## La4CSe3 [P2/c]
PBEsol results
density of states within about 0.4 eV of the Fermi level: 0.393 states/eV per atom
shear modulus (Hill average): 41.46 GPa
Young's modulus (Hill average): 105.8 GPa
Poisson's ratio (Hill average): 0.276
longitudinal speed of sound in a polycrystal: 4.544 km/s
transverse speed of sound in a polycrystal: 2.528 km/s